Calculated properties

We ran N12 on a (11-20) film of KZnP (about 8 Å thick, with Na for the outermost K) and found that its CBM depth below vacuum is 2.8 eV.